DFT results

compound  symmetry  system  functional  result  observed
Zr4Pt2NiPd  Pm  -  optB86b-vdW  DOS near E_F (about ±0.4 eV) 0.819 states/eV per atom  -
monoclinic Sc3SbSe2  C2/c  -  r2SCAN  lattice parameter a 6.867 angstrom; b lattice parameter 11.91 angstrom; c lattice constant 6.861 angstrom  -
TlCl  Fm-3m  (001) surface, 15.8 Å film  LAK  calculated direct band gap 3.040 eV  bulk TlCl (CsCl structure, Pm-3m): smallest direct gap 3.41 eV (4.2 K, X6+ to X6-)
monoclinic Al7Co2Fe2  C2/m  -  PBEsol  lattice parameter a 6.104 angstrom; b lattice parameter 7.387 angstrom; c lattice constant 6.438 angstrom; volumetric mass density 4.898 g/cm^3; average nearest-neighbour interatomic distance 2.391 angstrom; ∠(a, c) of the conventional cell 102.2 degrees  -